compound, case, functional, remark, NQCC C_Q for ¹⁷O [MHz]
low-density non-crystalline InGaZnO4 (mass density 5.53 g/cm³), "O atom (bonded to 2 In and 1 Zn; 3.84 Å from the defect) at an O vacancy holding two H (charge +2; as one H on metal and a hydroxyl; the missing O was bonded to 2 In, 1 Ga and 1 Zn; nearest metals Ga at 1.7 Å, Zn at 2.0 Å, In at 2.6 Å, In at 2.9 Å and Ga at 3.1 Å)", LAK on r²SCAN geometries, such values missed their lab check; a learned potential made the glass, 3.28